Calculated properties

r2SCAN+rVV10 predicts that NbHTe2 [P6_3/mmc, no. 194] has a shear modulus of 20 GPa and a Young's modulus of 52 GPa.

r2SCAN meta-GGA predicts that Mo4Ta3 (107) [I4/mmm, no. 139] has a work function of 4.65 eV.

When CrSrO3 (Pm-3m) is measured, the bulk modulus is 178 GPa (perovskite, 298 K, high-pressure x-ray diffraction). r2SCAN meta-GGA predicts that cubic perovskite CrSrO3 has a bulk modulus of 194 GPa.

r2SCAN meta-GGA gives Pd2CoLa6 [P-62m, no. 189] a net magnetic moment of 0.00 μB/atom.